DFT results

With DFT (PBE), we obtain for FeNiB2 (Amm2) an E_form of -0.3 eV/atom.